tetragonal MgZrN2 (No. 141) was studied in HSE, where its theoretical minimum vertical gap between the valence and conduction bands equals 1.60 eV and its theoretical SOC-corrected band gap equals 1.57 eV. Ca2PbSnSi2O10 (P21/m) was studied in HSE, where its theoretical minimum vertical gap between the valence and conduction bands equals 3.16 eV. trigonal C2H6BPO3 (No. 143) was studied in HSE, where its theoretical minimum vertical gap between the valence and conduction bands equals 6.84 eV. Within HSE, tetragonal BaGa2Si2Se8 (No. 89) is found to have a theoretical minimum vertical gap between the valence and conduction bands of 2.80 eV. cubic In3RhO6 (No. 206) was studied in HSE, where its theoretical minimum vertical gap between the valence and conduction bands equals 2.49 eV and its theoretical SOC-corrected band gap equals 2.27 eV. triclinic Mg5Nb4O15 (No. 1) was studied in HSE, where its theoretical minimum vertical gap between the valence and conduction bands equals 4.79 eV. Within HSE, Li3GaN2 (Ia-3) is found to have a theoretical minimum vertical gap between the valence and conduction bands of 3.74 eV. In experiments on it, the band gap is 4.15 eV (cubic). Within HSE, tetragonal NaBaAgSiO4 (No. 82) is found to have a theoretical minimum vertical gap between the valence and conduction bands of 4.24 eV and a theoretical SOC-corrected band gap of 3.37 eV. PbIn2O5 (Cmcm) was studied in HSE, where its theoretical minimum vertical gap between the valence and conduction bands equals 1.73 eV and its theoretical SOC-corrected band gap equals 1.56 eV. Within HSE, orthorhombic Li2ZnSe2 (No. 25) is found to have a theoretical minimum vertical gap between the valence and conduction bands of 2.81 eV and a theoretical SOC-corrected band gap of 2.69 eV. tetragonal MoSi2O7 (No. 128) was studied in r2SCAN+U, where its theoretical minimum vertical gap between the valence and conduction bands equals 3.93 eV and its theoretical SOC-corrected band gap equals 3.92 eV. Pb2AcBr2F5 (P63/mmc) was studied in r2SCAN+rVV10, where its theoretical minimum vertical gap between the valence and conduction bands equals 3.73 eV. rhombohedral KSr7As3Te3 (No. 146) was studied in HSE, where its theoretical minimum vertical gap between the valence and conduction bands equals 2.43 eV and its theoretical SOC-corrected band gap equals 2.30 eV. hexagonal CsYSe2 (No. 194) was studied in HSE, where its theoretical minimum vertical gap between the valence and conduction bands equals 3.52 eV and its theoretical SOC-corrected band gap equals 2.59 eV. Within HSE, tetragonal GeO2 (No. 87) is found to have a theoretical minimum vertical gap between the valence and conduction bands of 4.38 eV. As measured, GeO2 (rutile, P42/mnm) has a band gap of 4.68 eV. Within HSE, orthorhombic CuAlSi2P4 (No. 31) is found to have a theoretical minimum vertical gap between the valence and conduction bands of 1.33 eV. Within HSE, rhombohedral CdZnTeSe (No. 160) is found to have a theoretical minimum vertical gap between the valence and conduction bands of 1.65 eV and a theoretical SOC-corrected band gap of 1.38 eV. Within HSE, orthorhombic NaYSiO4 (No. 62) is found to have a theoretical minimum vertical gap between the valence and conduction bands of 6.24 eV. Within HSE, NaSrCaSiO4F (P21/c) is found to have a theoretical minimum vertical gap between the valence and conduction bands of 5.98 eV. tetragonal CsBeNbSe4 (No. 82) was studied in HSE, where its theoretical minimum vertical gap between the valence and conduction bands equals 2.35 eV and its theoretical SOC-corrected band gap equals 2.34 eV. Within HSE, tetragonal MgBeTe2 (No. 122) is found to have a theoretical minimum vertical gap between the valence and conduction bands of 2.86 eV, a theoretical SOC-corrected band gap of 2.58 eV, a density ρ of 4.35 g/cm3 and an energy above the lowest-energy combination of other phases of 39 meV per atom. Within HSE, orthorhombic NaLiGd2Si4N8 (No. 29) is found to have a theoretical minimum vertical gap between the valence and conduction bands of 4.68 eV, a density ρ of 5.15 g/cm3 and an energy above the lowest-energy combination of other phases of 29 meV per atom. BeHgSi2As4 (I-4) was studied in HSE, where its theoretical minimum vertical gap between the valence and conduction bands equals 1.87 eV and its density ρ equals 5.51 g/cm3. Within HSE, orthorhombic NbO(PO4) (No. 29) is found to have a theoretical minimum vertical gap between the valence and conduction bands of 4.13 eV and a theoretical SOC-corrected band gap of 4.12 eV. monoclinic KSc21Te32 (No. 10) was studied in HSE, where its theoretical minimum vertical gap between the valence and conduction bands equals 0.72 eV. Within r²SCAN, monoclinic Na3Li2NbO4(O2) (No. 15) is found to have a theoretical minimum vertical gap between the valence and conduction bands of 3.65 eV and a theoretical SOC-corrected band gap of 3.63 eV. monoclinic LiCu3Zr2O6 (No. 12) was studied in HSE, where its theoretical minimum vertical gap between the valence and conduction bands equals 3.60 eV and its theoretical SOC-corrected band gap equals 3.48 eV. Within HSE, BaNd2CuO5 (P4/mbm) (remark: 4f levels left out) is found to have a theoretical minimum vertical gap between the valence and conduction bands of 3.85 eV. Within PBE0, orthorhombic Ca2Sc2O5 (No. 63) is found to have a theoretical minimum vertical gap between the valence and conduction bands of 5.86 eV, a density ρ of 3.73 g/cm3 and an energy above the lowest-energy combination of other phases of 34 meV per atom. monoclinic Na5In2Ga3O10 (No. 12) was studied in HSE, where its theoretical minimum vertical gap between the valence and conduction bands equals 4.38 eV and its theoretical SOC-corrected band gap equals 4.29 eV. rhombohedral B2TeO6 (No. 148) was studied in HSE, where its theoretical minimum vertical gap between the valence and conduction bands equals 5.44 eV and its theoretical SOC-corrected band gap equals 5.17 eV. orthorhombic ScTaO4 (No. 65) was studied in HSE, where its theoretical minimum vertical gap between the valence and conduction bands equals 4.20 eV and its theoretical SOC-corrected band gap equals 4.21 eV.